Computed values

We ran rev-vdW-DF2 on the band of the bend of OH bonded to B (mixed with the B-O stretch of OH bonded to B; the lower in wavenumber of 2 such; one mode per cell) at the reacting site before the step B-O-H* + HfCl4 → B-O-HfCl3* + HCl (earlier: BCl3 binds at O-H and loses Cl as HCl, then H2O replaces the grafted group's Cl with OH, releasing HCl (twice)) on (101) surface of α-cristobalite SiO2 with 4.9 Q³ silanols/nm² (1.6 nm² surface cell) (remark: not checked against measurements) and found that its infrared intensity (per cell, field normal to the surface) is 14 km/mol.